Computed values

Crystal & Symmetry & System & Functional & Remark & Result \\
\hline
monoclinic YScGaN3 & Pm, monoclinic & constrained to the YScAlN3 lattice & r²SCAN & - & directionally averaged hole effective mass (harmonic mean) 0.598 mₑ \\
monoclinic ZrPtS4 & P2/m, monoclinic & - & PBE+D3(BJ) & - & directionally averaged hole effective mass (harmonic mean) 0.529 mₑ; Hill-averaged shear modulus GH 25.69 GPa; VRH Young's modulus 63.95 GPa; Poisson's ratio (Voigt–Reuss–Hill average) 0.245 \\
YSc4InN6 & C2/m & +2.4% biaxial strain in the (001) plane, other dimensions held & GGA-PBEsol & - & directionally averaged hole effective mass (harmonic mean) 0.466 mₑ; strain-induced change in total energy 19.43 meV/atom; average in-plane stress (σxx + σyy)/2 (tensile > 0) 10.55 GPa \\
2H-CuGaO2 & P63/mmc & +1.5% biaxial strain in the (0001) plane & GGA-PBE & doubtful & directionally averaged hole effective mass (harmonic mean) 3.402 mₑ \\
rhombohedral KBe2BO3F2 & R32, rhombohedral & - & GGA-PBEsol & - & directionally averaged hole effective mass (harmonic mean) 2.560 mₑ \\
rhombohedral ordered Cd0.5Zn0.5S0.75Se0.25 & R3m, rhombohedral & +1.5% [0001] uniaxial strain & GGA-PBEsol & - & directionally averaged hole effective mass (harmonic mean) 0.275 mₑ; strain-induced change in total energy 1.392 meV/atom; uniaxial stress (+ tensile, − compressive) 1.420 GPa \\
rhombohedral ordered Sc0.4In0.4Al0.2N & R3m, rhombohedral & - & GGA-PBEsol & - & directionally averaged hole effective mass (harmonic mean) 0.571 mₑ \\
α-disodium disulfide & - & under biaxial strain of +1% in the (0001) plane & GLLB-SC & - & directionally averaged hole effective mass (harmonic mean) 1.237 mₑ \\
orthorhombic SrCaTiSnO6 & Pmmm, orthorhombic & pressurized to 2.5 GPa & GLLB-SC & doubtful & directionally averaged hole effective mass (harmonic mean) 1.273 mₑ \\
monoclinic ordered InGa0.5Al0.5Se3 & Cm, monoclinic & - & PBE+D3(BJ) & - & directionally averaged hole effective mass (harmonic mean) 0.584 mₑ \\
monoclinic InGaO3 & C2/m & at 10 GPa & LDA & doubtful & directionally averaged hole effective mass (harmonic mean) 1.797 mₑ \\
kappa-aluminium oxide & - & under biaxial strain of +1% in the (001) plane & r2SCAN+D3(BJ)-ATM & - & directionally averaged hole effective mass (harmonic mean) 2.590 mₑ; strain-induced change in total energy 2.595 meV/atom; average in-plane stress (σxx + σyy)/2 (tensile > 0) 4.613 GPa \\
monoclinic ordered Sn0.25Si0.25Ge0.5O2 & P2/m, monoclinic & +2.25% shear, axes [001] and [010] & GGA-PBE & - & directionally averaged hole effective mass (harmonic mean) 1.483 mₑ; strain-induced change in total energy 1.981 meV/atom; shear stress component 2.827 GPa \\
monoclinic ordered Ge0.75Si0.25O2 & P2/m, monoclinic & under biaxial strain of +1.6% in the (010) plane & PW91 & - & directionally averaged hole effective mass (harmonic mean) 1.359 mₑ \\
zincospiroffite (Zn2Te3O8) & - & +3% biaxial strain in (001), no Poisson relaxation & GGA-PBEsol & doubtful & directionally averaged hole effective mass (harmonic mean) 3.261 mₑ \\
monoclinic GeSi2N4 & P2_1/m, monoclinic & +1% [010] uniaxial strain & GGA-PBEsol & - & directionally averaged hole effective mass (harmonic mean) 1.078 mₑ; strain-induced change in total energy 1.471 meV/atom; uniaxial stress (+ tensile, − compressive) 4.368 GPa \\